AuSbTe (C2/c)
functional: r²SCAN+rVV10
calculated band-gap energy: 0.23 eV